Simulation summary

Within HSE06 ΔSCF, a Ga atom (bonded to 3 N at 1.85 to 1.87 Å; 2.4 Å from the defect's centre; 1.8 Å into the GaN from the interface at the N face (000-1) of GaN) at an N vacancy (charge +3; 0.9 Å into the GaN from the interface at the N face (000-1) of GaN) in a stack of Al2O3/GaN(0001) interface (remark: atoms' shifts narrowly missed their lab check; one small model of the interface; the glass has partly ordered) is found to have a Ga 2p CLS vs. the same atom with the defect absent of 2.07 eV. Within r2SCAN ΔSCF, a Ga atom (with a share of the trapped electrons; neighbours O at 1.84, 1.95 and 2.05 Å; nearest metal Ga at 2.63 Å; 1.49 Å from the defect) at an O vacancy (charge 0; the missing O was bonded to 3 Ga; nearest metals Ga at 1.5 Å, Ga at 1.5 Å, Ga at 2.4 Å, Ga at 3.0 Å and Ga at 3.0 Å) in amorphous indium gallium oxide with an atomic In:Ga ratio of 1:2 (remark: not checked against measurements; a learned potential made the glass) is found to have an E_B(Ga 2p) − ⟨E_B(Ga 2p, defect-free film)⟩ of -0.15 eV. Within r2SCAN ΔSCF, a Ga atom (neighbours O at 1.84, 1.85, 1.90 and 2.11 Å; H at 1.76 Å; nearest metal Ga at 2.88 Å; 1.76 Å from the defect) at interstitial H (charge -1; as H on metal; nearest metals Ga at 1.8 Å, In at 1.9 Å, In at 3.0 Å, In at 3.6 Å and In at 3.7 Å) in amorphous indium gallium oxide with an atomic In:Ga ratio of 1:1 (remark: not checked against measurements; a learned potential made the glass; usually not the lowest form at this charge; includes a lasting rearrangement of the glass; without the cell's charged background, about 0.2 eV higher per unit of positive charge) is found to have an E_B(Ga 2p) − ⟨E_B(Ga 2p, defect-free film)⟩ of 0.12 eV. Within HSE06 ΔSCF on r2SCAN geometries, a metal with a share of the trapped electrons at an O vacancy (charge 0) in a-In–Ga–Zn–O with cation ratio In:Ga:Zn = 3:1:2 (remark: not checked against measurements; a learned potential made the glass; some sites include a lasting rearrangement of the glass) is found to have a mean Ga 2p core-level binding-energy shift over 6 Ga sites (relative to the Ga mean in the defect-free film) of -0.35 eV, a minimum Ga 2p core-level binding-energy shift over 6 Ga sites (relative to the Ga mean in the defect-free film) of -0.63 eV, a maximum ΔE_B(Ga 2p) over 6 Ga-occupied sites, referenced to the mean for Ga in the defect-free film of -0.10 eV and a 1σ scatter in ΔE_B(Ga 2p) over 6 sites where the atom is Ga of 0.24 eV. Within HSE06 ΔSCF on r2SCAN geometries, a Ga atom (neighbours O at 1.82, 1.82, 1.90 and 1.92 Å; nearest metal Ga at 2.65 Å; 3.52 Å from the defect) at an O vacancy (charge +2; the missing O was bonded to 2 Ga and 1 Zn; nearest metals Ga at 2.0 Å, Zn at 2.1 Å, Zn at 2.7 Å, Ga at 3.2 Å and Ga at 3.2 Å) in a-In–Ga–Zn–O with cation ratio In:Ga:Zn = 2:3:1 (remark: not checked against measurements; a learned potential made the glass; includes a lasting rearrangement of the glass; without the cell's charged background, about 0.2 eV higher per unit of positive charge) is found to have an E_B(Ga 2p) − ⟨E_B(Ga 2p, defect-free film)⟩ of 0.81 eV. A Ga atom (neighbours O at 1.81, 1.83, 1.86 and 1.88 Å; nearest metal Ga at 2.82 Å) in amorphous In-Ga oxide (In:Ga = 1:5) (defect-free, quenched sample 7) was studied in LAK ΔSCF on r2SCAN geometries (remark: not checked against measurements; a learned potential made the glass), where its E_B(Ga 2p) − ⟨E_B(Ga 2p, defect-free film)⟩ equals 0.12 eV. A Ga atom (neighbours O at 1.85, 1.92, 1.96, 1.99 and 2.00 Å; nearest metal Zn at 2.85 Å) in a-In–Ga–Zn–O with cation ratio In:Ga:Zn = 2:1:3 (defect-free, quenched sample 6) was studied in HSE06 ΔSCF on r2SCAN geometries (remark: not checked against measurements; a learned potential made the glass), where its E_B(Ga 2p) − ⟨E_B(Ga 2p, defect-free film)⟩ equals -0.32 eV. Within LAK ΔSCF on r2SCAN geometries, a Ga atom (with a share of the trapped electrons; neighbours O at 1.88, 1.89 and 1.92 Å; nearest metal Zn at 2.35 Å; 3.81 Å from the defect) at interstitial H (charge -1; as a hydroxyl; nearest metals Ga at 2.2 Å, Zn at 2.4 Å, Zn at 2.5 Å, Ga at 2.5 Å and Zn at 2.6 Å) in amorphous In-Ga-Zn oxide (In:Ga:Zn = 1:2:1) (remark: not checked against measurements; a learned potential made the glass; metals trap two of the electrons, and in HSE06 such forms are almost never as stable as charge +1; includes a lasting rearrangement of the glass; without the cell's charged background, about 0.2 eV higher per unit of positive charge) is found to have an E_B(Ga 2p) − ⟨E_B(Ga 2p, defect-free film)⟩ of -1.23 eV. A Ga atom (with a share of the trapped electrons; neighbours O at 1.86, 1.88 and 2.05 Å; nearest metal Zn at 2.41 Å; 2.38 Å from the defect) at an O vacancy holding one H (charge -1; as H on metal; the missing O was bonded to 2 Ga and 2 Zn; nearest metals Zn at 1.3 Å, Ga at 1.9 Å, Ga at 2.4 Å, Zn at 2.5 Å and Zn at 2.9 Å) in a-In–Ga–Zn–O with cation ratio In:Ga:Zn = 1:1:4 was studied in r2SCAN ΔSCF (remark: not checked against measurements; a learned potential made the glass; metals trap two of the electrons, and in HSE06 such forms are almost never as stable as charge +1; without the cell's charged background, about 0.2 eV higher per unit of positive charge), where its E_B(Ga 2p) − ⟨E_B(Ga 2p, defect-free film)⟩ equals -0.43 eV. Within LAK ΔSCF on r2SCAN geometries, a Ga atom (neighbours O at 1.83, 1.83, 1.86 and 1.92 Å; nearest metal Ga at 2.74 Å; 2.32 Å from the defect) at an O vacancy (charge +2; the missing O was bonded to 2 Ga and 1 Zn; nearest metals Ga at 2.3 Å, Zn at 2.4 Å, Ga at 2.6 Å, Ga at 3.5 Å and Ga at 3.6 Å) in a-In–Ga–Zn–O with cation ratio In:Ga:Zn = 1:4:1 (remark: not checked against measurements; a learned potential made the glass; without the cell's charged background, about 0.2 eV higher per unit of positive charge) is found to have an E_B(Ga 2p) − ⟨E_B(Ga 2p, defect-free film)⟩ of 0.39 eV. A Ga atom (bonded to 1 O at 1.81 Å and 3 As at 2.55 to 2.65 Å; bonded to the added O; 2.0 Å into the In0.5Ga0.5As from the interface) at an As dangling bond (backed by one Al, one Ga and one In) with O in place of the As (charge 0; 0.7 Å into the In0.5Ga0.5As from the interface) in a stack of Al2O3 on As-terminated In0.5Ga0.5As(001) was studied in r2SCAN ΔSCF on HSE06 geometries (remark: atoms' shifts narrowly missed their lab check; one small model of the interface; the alloy is an ordered stand-in), where its Ga 2p BE shift (reference: mean line position inside defect-free In0.5Ga0.5As) equals 0.29 eV. Within LAK ΔSCF on r2SCAN geometries, a Ga atom (neighbours O at 1.82, 1.83 and 1.88 Å; H at 1.63 Å; nearest metal Ga at 3.03 Å; 1.63 Å from the defect) at an O vacancy holding one H (charge -1; as H on metal; the missing O was bonded to 1 Ga and 2 Zn; nearest metals Ga at 1.7 Å, Zn at 2.0 Å, Zn at 2.3 Å, Zn at 2.8 Å and Ga at 3.6 Å) in amorphous gallium zinc oxide with an atomic Ga:Zn ratio of 1:1 (remark: not checked against measurements; a learned potential made the glass; it may ionize in a larger cell; metals trap two of the electrons; without the cell's charged background, about 0.2 eV higher per unit of positive charge) is found to have an E_B(Ga 2p) − ⟨E_B(Ga 2p, defect-free film)⟩ of 0.19 eV.